DFT results

Task: estimate the r2SCAN result for Ba<sub>2</sub>PrOsO<sub>6</sub> in C2/m, No. 12.
Answer: density ρ 7.43 g cm⁻³ and decomposition energy ΔE<sub>d</sub> (compound minus competing phases) -44 meV per atom